When the vacancy–oxygen complex (Vac_Si–O_C) in 4H-SiC (on the hexagonal site of C and the quasi-cubic site of Si, net spin 1 μB at charge +1 and 2 μB at charge 0) is calculated with HSE06 (remark: may be a broken-symmetry spin state), the mass-weighted lattice relaxation ΔQ between the +1 and 0 charge states is 0.70 amu^½ Å and the largest atomic displacement between the +1 and 0 charge states is 0.07 Å.
When an H atom (neighbours Zn at 1.65 Å (which has 3 O), In at 1.95 Å (5 O); nearest O at 2.47 and 2.47 Å) at interstitial H (charge -1; as H on metal; nearest metals Zn at 1.7 Å, In at 2.0 Å, Ga at 2.4 Å, Zn at 3.0 Å and Ga at 3.1 Å) in amorphous InGaZnO4 (cooled at 3 K/ps) is calculated with HSE06 on r2SCAN geometries (remark: such values missed their lab check, which had only other elements; a learned potential made the glass; usually not the lowest form at this charge), the nuclear quadrupole coupling constant C_Q of ²H is 0.065 MHz and the asymmetry parameter of the nuclear quadrupole interaction is 0.34.
When 2H-MoS2 (space group P63/mmc) with Ta replacing 2% of the Mo atoms (3.7×10²⁰ cm⁻³) (bulk layered crystal, periodic array of neutral dopants, at the undoped r2SCAN+rVV10 lattice, no spin-orbit coupling) is calculated with r2SCAN on r2SCAN+rVV10 geometries (remark: not checked against measurements), the VBM shift upon doping, with host-core alignment is 0.041 eV, the Bloch spectral weight of the VB edge is 97 %, the tantalum character of the valence band edge is 1.5 %, the ΔE_CBM (doped minus undoped, host cores aligned) is 0.017 eV, the spectral weight retained by the conduction band edge is 98 % and the Ta contribution to the conduction band minimum is 0.2 %.
When an N atom (bonded to 2 C and Si, and to Hf of the surface) of intact adsorbed SiMe3(NMe2) on F-terminated m-HfO2(-111) (18.3 F nm⁻²) (coverage 0.76 per nm²) is calculated with r2SCAN ΔSCF on r2SCAN+rVV10 geometries (remark: its lab check passed, but had no case like this; the surface is metastable, as it has a lower form; a bond of the surface opens), the BE(N 1s) relative to E_vac of the surface prior to adsorption (single-line experimental calibration) is 406.63 eV.
When an O atom (neighbours Zn at 1.95 Å (which has 4 O), In at 2.14 Å (6 O), In at 2.17 Å (5 O), In at 2.19 Å (6 O); 2.89 Å from the defect) at an O vacancy holding two H (charge 0; as two H on metals; the missing O was bonded to 2 In and 1 Zn; nearest metals In at 2.1 Å, In at 2.1 Å, Zn at 2.2 Å, In at 3.2 Å and Zn at 3.2 Å) in amorphous oxide with a metal composition of In:Ga:Zn = 5:1:3 is calculated with r2SCAN ΔSCF (remark: not checked against measurements; a learned potential made the glass), the O 1s binding energy relative to the average for oxygen in the defect-free film is -0.09 eV.
We ran ωB97X-D3(BJ) on the WCl6 + Al(C2H5)3 → W(C2H5)Cl5 + Al(C2H5)2Cl TS (ligand exchange, gas phase) (singlet path) and found that its abs(ν_imag) is 121 cm-1 and its overall charge on the first reactant's atoms by Hirshfeld (stockholder) partitioning is 0.21 e.
When the Mo(110) surface with adsorbed Mo(acac)3 (acac: acetylacetonate) is calculated with rev-vdW-DF2, the vibrational zero-point energy change accompanying adsorption is -0.19 eV, the net atoms-in-molecules (AIM) charge of the adsorbate is -2.55 e, the adsorption-induced work function change at a coverage of one adsorbate per 1.75 nm² is -1.42 eV and the ω_max of the adsorbate (harmonic) is 3109 cm-1.
When a strontium-for-lead substitution in orthorhombic PbZrO3 (on the 4h site with 8 O neighbours at a mean 2.73 Å) is calculated with r²SCAN, the unpaired-spin count for q = +1 is 1, the unpaired-spin count for q = 0 is 0.0 and the unpaired-spin count for q = -2 is 0.0.
We ran r²SCAN on AlN in P63mc (wurtzite structure, in compression along [10-10], other stresses relaxed) and found that its E_strain at 12% compressive strain is 157.1 meV atom⁻¹, its E_strain at 14% compressive strain is 205.9 meV atom⁻¹, its E_strain at 15% compressive strain is 230.5 meV atom⁻¹ and its E_strain at 16% compressive strain is 254.2 meV atom⁻¹.
We ran HSE06 on r2SCAN geometries on Pt replacing Si at the 90° Lomer dislocation in Si in Fd-3m (Burgers vector 1/2⟨110⟩, line along ⟨110⟩, glide plane (001), core structure: 5/7 ring, one defect per 15.4 Å of line) (remark: the same calculation in r2SCAN missed its lab check; the crystal between the cell's cores is strongly sheared) and found that its defect–dislocation binding energy for q = 0, positive for attraction is 1.22 eV.
When the gas-phase reaction CH3CH(CH3)NCHCH3 → CH3CHCH2 + CH3CHNH is calculated with RPBE//PBE0-D3(BJ) (remark: not checked against measurements), the molar reaction enthalpy at 298 K is 59.4 kJ/mol.
We ran ωB97M-V//r2SCAN+rVV10 on the reaction Mo(CO)6 → Mo(CO)5* + CO at a full inhibitor layer of acetylacetone (enol) (bound by Hacac + NH2* → C5H7O2* + NH3; 3.4 per nm²), less one molecule per cell, on amorphous Si3N4 with 4.3 NH2 and 4.3 NH per nm² (1.16 nm² cell) (remark: not checked against measurements; from a constrained structure, not a true saddle; its edge-sharing tetrahedra may be unusually reactive; one patch of a glass that a learned potential made; the slab has a lower form) and found that its apparent barrier (transition state vs. separated reactants) is 1.17 eV, its energy barrier with respect to the adsorbed state is 1.89 eV and its TS energy on the inhibited surface relative to that on the uninhibited surface, each at its best site is 0.60 eV.
When acetylacetone (enol) adsorbed on Ru(0001), with a full layer of H in fcc hollows (coverage 0.99 per nm², intact) is calculated with r2SCAN+rVV10 (remark: not checked against measurements), the binding energy to the surface (negative if bound) is -0.67 eV.
We ran r²SCAN on wurtzite-type Al0.67Sc0.33N doped with zinc on 4.17% of the cation sites and oxygen on 4.17% of the anion sites (stress-free, one quasi-random Al30Sc16Zn2N46O2 cell, single domain) (remark: the same calculation in r2SCAN+rVV10 missed its lab check) and found that its d33 is 26.2 pm/V, its d31 is -9.0 pm/V, its d15 is -2.2 pm/V and its effective piezoelectric coefficient d33,f of a clamped film along c is 14.26 pm/V.
We ran HSE06 on nitrogen substituting for oxygen in amorphous indium zinc oxide with In:Zn = 2:1 (mean over 4 sites with 4 In around the replaced O) (remark: a learned potential made the glass; not checked against measurements, and a related check on crystals missed) and found that its (1+/1-) charge transition level above the VBM is 1.86 eV.
We ran r²SCAN on N occupying a lattice O site in a metal/oxide/metal stack of monoclinic HfO2(010) with W(110) contacts and a surplus of 5.6 O atoms per nm² (9.0 Å from the electrode's outer plane at interface 1, in the monoclinic HfO2, at a site bonded to 3 Hf, 9.4×10¹³ per cm²) (remark: one site in one model; the defect moves or rebonds away from this site; includes a wider rearrangement of the stack; not checked against measurements) and found that its formation energy with E_F at the electrode Fermi level, relative to N2 and O2 molecules is 3.68 eV.
When the formation of SiH2ClSiH2Cl from SiH2Cl2 and SiH2 via gas-phase insertion is calculated with r2SCAN-D4//ωB97X-D3(BJ) (remark: the same calculation in ωB97M-V missed its lab check on activation energies), the activation enthalpy at 298 K relative to the separated reactants on the singlet surface is -57.9 kJ/mol.
We ran r²SCAN on an O atom (bonded to 2 In and 2 Zn; to 1 In and 2 Zn without the defect; 2.81 Å from the defect) at an O vacancy holding one H (charge -1; as H on metal; the missing O was bonded to 2 In and 2 Zn; nearest metals Zn at 2.0 Å, Zn at 2.1 Å, In at 2.1 Å, In at 2.3 Å and In at 3.7 Å) in amorphous In-Ga-Zn oxide (In:Ga:Zn = 5:1:6) (remark: such values missed their lab check; a learned potential made the glass; metals trap two of the electrons, and in HSE06 such forms are almost never as stable as charge +1; includes a lasting rearrangement of the glass) and found that its nuclear quadrupole coupling constant C_Q of ¹⁷O is -2.16 MHz and its asymmetry parameter of the nuclear quadrupole interaction is 0.47.
We ran r²SCAN on a Ga atom (bonded to 4 O; 3.85 Å from the defect) at an O vacancy holding one H (charge -1; as H on metal; the missing O was bonded to 2 In, 1 Ga and 1 Zn; nearest metals In at 2.0 Å, Zn at 2.0 Å, Ga at 2.5 Å, In at 2.6 Å and Zn at 3.1 Å) in amorphous oxide with a metal composition of In:Ga:Zn = 1:3:6 (remark: not checked against measurements; a learned potential made the glass; the structure isn't a minimum in HSE06; metals trap two of the electrons, and in HSE06 such forms are almost never as stable as charge +1; includes a lasting rearrangement of the glass; without the cell's charged background, about 0.2 eV higher per unit of positive charge; with the core hole its sign may differ) and found that its Ga 1s XPS binding energy shift (initial-state approximation) referenced to the mean of all Ga sites in the defect-free film is -0.13 eV and its defect-induced initial-state shift in the Ga 1s binding energy of the same atom is 0.31 eV.
We ran DD-RSH-CAM on an aluminum-for-arsenic substitution in monoclinic As2Se3 in P21/c (on the 4e site with 3 Se neighbours at a mean 2.42 Å) (remark: a charge may not be stable; a lower state may be missing) and found that its (0/2-) charge transition level above the VBM is 1.95 eV and its (0/2-) charge transition level below the CBM is 0.24 eV.
We ran r2SCAN+rVV10 on tetragonal (P42/nmc) ZrO2 with La on 6.25% of the cation sites, Al on 6.25% of the cation sites and compensating vacancies on 3.12% of the O sites (stress-free, one quasi-random Zr28La2Al2O62 cell) (remark: this method missed its lab check; the tetragonal cell is distorted, and is tetragonal only on average) and found that its ⟨ε^S⟩, static relative permittivity is 27.7, its lowest principal static dielectric constant at constant strain is 24.0, its intermediate principal static dielectric constant at constant strain is 28.9 and its highest principal static relative permittivity at constant strain is 30.3.
We ran HSE06 on a-InGaZnO (In:Ga:Zn = 2:1:3) with one O atom replaced by N (remark: a learned potential made the glass; not checked against measurements, and a related check on crystals missed; a single hole may be bound too weakly) and found that its standard deviation over sites of the effective correlation energy U is 0.32 eV.
We ran r2SCAN + T-matrix and Boltzmann transport on a lead-for-gallium substitution in GaN (charge +1, no free-carrier scattering, averaged over directions) (remark: this method missed its lab check on dopants that give free carriers; the defect's scattering is probably a little low) and found that its n_defect for a 10% reduction in κ_L at 300 K is 3.1e+18 per cm³ and its n_defect for a 50% reduction in κ_L at 300 K is 6e+19 per cm³.
We ran transition-state theory on r2SCAN+rVV10 on one Ar atom in SiOCN (amorphous, 11 at% H, model formula Si40O40N18C10H14) (at one cell's bottleneck, in a ring of 9 Si, 6 N and 3 O atoms, centred 1.59 Å from the nearest atom of the undisturbed glass, closest contact Ar to H 2.31 Å) (remark: not checked against measurements; the glass is a bond-switching model; may hold only below about 10^5 Pa; uncertain by an order of magnitude or more; a real film may be far more permeable) and found that its decimal logarithm of the permeability P (mol m⁻¹ s⁻¹ Pa⁻¹) of that simulation cell in the dilute-gas limit at 25 °C is -32.1.
We ran HSE06 on an O vacancy with added F near the interface of amorphous Al2O3 on bixbyite In2O3(001) (1.2 Å into the amorphous Al2O3 from interface 1) (remark: one site in one model; shallow levels aren't counted) and found that its stable defect charge q over the entire band gap of bixbyite-type In2O3 is 1 e.
We ran B2GP-PLYP-D3(BJ)//ωB97X-D3(BJ) on the gas-phase dissociative ionization e⁻ + InMe(OH) → InMe⁺ + OH + 2 e⁻ (remark: not checked against measurements) and found that its thermochemical onset at 0 K is 9.74 eV.
We ran ωB97M-V/SMD//B3LYP-D4 with no outer waters on aqueous [Fe(C3H3NS)(H2O)5]³⁺ (octahedral, sextet, ligand bound by 1 ring N; ligand, in any protonation state: thiazole) and found that its partial charge on Fe from IAO population analysis is 2.00 e, its intrinsic atomic orbital charge on the thiazole ligand is 0.21 e, its average intrinsic atomic orbital (IAO) charge per coordinated water molecule is 0.16 e, its maximum hydrogen IAO charge is 0.459 e and its spin population at the Fe center is 4.40.
We ran r²SCAN on an In atom (bonded to 6 O; 2.24 Å from the defect) at an O vacancy (charge +2; the missing O was bonded to 1 In and 2 Ga; nearest metals Ga at 1.7 Å, Ga at 1.9 Å, In at 2.2 Å, In at 3.2 Å and Ga at 3.5 Å) in amorphous In-Ga oxide (In:Ga = 1:2) (remark: not checked against measurements; a learned potential made the glass; without the cell's charged background, about 0.2 eV higher per unit of positive charge; with the core hole its sign may differ) and found that its In 1s XPS binding energy shift (initial-state approximation) referenced to the mean of all In sites in the defect-free film is -0.14 eV and its defect-induced initial-state shift in the In 1s binding energy of the same atom is 0.15 eV.
We ran PBEsol on rescaled r2SCAN geometries on cleavage through a sheet of Ta on Al sites in the (111) plane of Al in Fm-3m (3.63 Ta per nm² or 1 per 4 primitive cells of the plane, neutral cell, cut between atomic planes 2.30 Å apart) (remark: not checked against measurements) and found that its change in the work of rigid separation from the pure host value, per tantalum atom is 0.77 eV, its critical stress σ_c for rigid cleavage, estimated at the r²SCAN peak-stress opening is 15.3 GPa and its relative change in cohesive strength vs. the pure crystal (estimated at the r2SCAN peak-stress separation) is 25.6 %.
When the reaction WCl5 → WCl4* + Cl* at a full inhibitor layer of aniline (bound by aniline → C6H6N* + ½ H2; 4.5 per nm²) on pristine (100) surface of TiN (1.78 nm² cell) is calculated with rev-vdW-DF2//r2SCAN+rVV10 (remark: not checked against measurements), the energy change of reaction from isolated reactants to adsorbed products is -0.08 eV.
We ran PBE0-D3(BJ)//ωB97X-D3(BJ) on the gas-phase dissociative electron attachment e⁻ + PH2(OSiMe3) → PH(OSiMe3)⁻ + H (remark: not checked against measurements) and found that its thermochemical onset at 0 K is 2.33 eV.
We ran rev-vdW-DF2//r2SCAN+rVV10 on the etch step (*O)2Si(OH)2 + H2O(g) + NH3(g) → (*O)Si(OH)3 + *OH + NH3(g) (H2O breaking the Si-O back bond, with NH3 as the proton's relay) on geminal-silanol-terminated α-quartz SiO2(0001) (9.7 OH nm⁻²) (1.44 nm² cell) (remark: r2SCAN+rVV10 missed its lab check on barriers) and found that its reaction barrier measured from the adsorbed initial state is 1.36 eV, its E(TS) − E(separated reactants) is 0.25 eV and its reverse activation energy relative to the adsorbed products is 0.06 eV.